Computed values

Q: What does r²SCAN give for an O atom (bonded to 2 In and 1 Ga; 3.66 Å from the defect) at an O vacancy (charge +2; the missing O was bonded to 1 In and 3 Ga; nearest metals Ga at 2.2 Å, Ga at 2.3 Å, Ga at 2.3 Å, In at 2.7 Å and Ga at 3.0 Å) in amorphous InGaO_x (In/Ga = 1/1) (remark: not checked against measurements; a learned potential made the glass; without the cell's charged background, about 0.2 eV higher per unit of positive charge; with the core hole its sign may differ)?
A: The ΔE_B(O 1s, initial state) with respect to the pristine-film O average is 0.13 eV and the defect-induced initial-state shift in the O 1s binding energy of the same atom is 0.18 eV.

Q: What does r²SCAN give for an O atom (bonded to 1 In and 3 Ga; to 1 In and 2 Ga without the defect; 3.44 Å from the defect) at an O vacancy (charge 0; the missing O was bonded to 2 Ga; nearest metals Ga at 1.7 Å, Ga at 1.7 Å, Zn at 2.7 Å, Ga at 2.9 Å and Zn at 3.1 Å) in amorphous phase of In-Ga-Zn-O with 1:4:1 cation stoichiometry (remark: not checked against measurements; a learned potential made the glass; with the core hole its sign may differ)?
A: The ΔE_B(O 1s, initial state) with respect to the pristine-film O average is 0.01 eV and the defect-induced initial-state shift in the O 1s binding energy of the same atom is -0.05 eV.

Task: estimate the r²SCAN result for an O atom (bonded to 1 In and 3 Ga; 3.85 Å from the defect) at interstitial H (charge -1; as a hydroxyl; nearest metals Zn at 2.3 Å, Ga at 2.5 Å, In at 2.7 Å, In at 3.0 Å and Ga at 3.1 Å) in amorphous phase of In-Ga-Zn-O with 2:3:1 cation stoichiometry (remark: not checked against measurements; a learned potential made the glass; it may ionize in a larger cell; metals trap two of the electrons, and in HSE06 such forms are almost never as stable as charge +1; includes a lasting rearrangement of the glass; without the cell's charged background, about 0.2 eV higher per unit of positive charge; with the core hole its sign may differ).
Answer: ΔE_B(O 1s, initial state) with respect to the pristine-film O average 0.72 eV and defect-induced initial-state shift in the O 1s binding energy of the same atom 0.28 eV

Q: What does r²SCAN give for an O atom (bonded to 2 In and 1 Ga; 3.24 Å from the defect) at interstitial H (charge -1; as H on metal; nearest metals In at 1.8 Å, In at 2.0 Å, Ga at 2.7 Å, Ga at 2.9 Å and Ga at 3.0 Å) in amorphous InGaO_x (In/Ga = 1/2) (remark: not checked against measurements; a learned potential made the glass; usually not the lowest form at this charge; without the cell's charged background, about 0.2 eV higher per unit of positive charge; with the core hole its sign may differ)?
A: The ΔE_B(O 1s, initial state) with respect to the pristine-film O average is -0.44 eV and the defect-induced initial-state shift in the O 1s binding energy of the same atom is -0.25 eV.

Q: What does r²SCAN give for an O atom (bonded to 3 Ga; 3.63 Å from the defect) at interstitial H (charge +1; as a hydroxyl; nearest metals Ga at 2.3 Å, Ga at 2.4 Å, Ga at 2.7 Å, Ga at 2.7 Å and Ga at 3.0 Å) in Ga2O3 (amorphous) (remark: not checked against measurements; a learned potential made the glass; without the cell's charged background, about 0.2 eV higher per unit of positive charge; with the core hole its sign may differ)?
A: The ΔE_B(O 1s, initial state) with respect to the pristine-film O average is 0.27 eV and the defect-induced initial-state shift in the O 1s binding energy of the same atom is 0.26 eV.

Q: What does r²SCAN give for an O atom (bonded to 3 In and 1 Ga; 2.90 Å from the defect) at an O vacancy holding two H (charge 0; as two H on metals; the missing O was bonded to 1 In and 2 Ga; nearest metals Ga at 2.0 Å, Ga at 2.1 Å, In at 2.4 Å, In at 2.9 Å and Ga at 3.6 Å) in amorphous InGaO_x (In/Ga = 2/1) (remark: not checked against measurements; a learned potential made the glass; with the core hole its sign may differ)?
A: The ΔE_B(O 1s, initial state) with respect to the pristine-film O average is 0.62 eV and the defect-induced initial-state shift in the O 1s binding energy of the same atom is 0.01 eV.

Task: estimate the r²SCAN result for an O atom (bonded to 3 Ga; 2.89 Å from the defect) at interstitial H (charge +1; as a hydroxyl; nearest metals Ga at 2.3 Å, Ga at 2.4 Å, Ga at 2.7 Å, Ga at 2.9 Å and Ga at 3.0 Å) in amorphous Ga-Zn oxide (Ga:Zn = 5:1) (remark: not checked against measurements; a learned potential made the glass; without the cell's charged background, about 0.2 eV higher per unit of positive charge; with the core hole its sign may differ).
Answer: ΔE_B(O 1s, initial state) with respect to the pristine-film O average 0.31 eV and defect-induced initial-state shift in the O 1s binding energy of the same atom 0.02 eV

Task: estimate the r²SCAN result for an O atom (bonded to 3 In and 1 Zn; 3.50 Å from the defect) at interstitial H (charge -1; as a hydroxyl; nearest metals In at 2.6 Å, In at 2.6 Å, In at 2.8 Å, In at 2.9 Å and Zn at 2.9 Å) in amorphous In-Ga-Zn oxide (In:Ga:Zn = 10:1:1) (remark: not checked against measurements; a learned potential made the glass; metals trap two of the electrons, and in HSE06 such forms are almost never as stable as charge +1; includes a lasting rearrangement of the glass; without the cell's charged background, about 0.2 eV higher per unit of positive charge; with the core hole its sign may differ).
Answer: ΔE_B(O 1s, initial state) with respect to the pristine-film O average -0.44 eV and defect-induced initial-state shift in the O 1s binding energy of the same atom 0.02 eV